- ordered MoSe₁.₂₅Te₀.₇₅ (P3m1): rev-vdW-DF2 atomic volume 22.2 Å³ per atom
- MgCdSe2 (P3m1), on the lattice of MgZnSe2: PBEsol lowest zone-center optical phonon frequency (negative if imaginary) 17.08 cm^-1, average ε_∞ 5.870, isotropically averaged refractive index n(λ → ∞) 2.423
- GeSi₃C₃Sn (P3m1): PBEsol N(E) within ~0.4 eV of E_F 0.164 states/eV per atom
- BAlN₂ (Pca2₁), +3% (001) biaxial strain: r²SCAN unit-cell edge length a 4.954 Å, cell length b 6.055 Å, cell parameter along the c axis 4.326 Å, ρ_calc 3.368 g/cm³, mean NN distance 1.676 Å, distance from boron to the closest atom in its first coordination shell 1.574 Å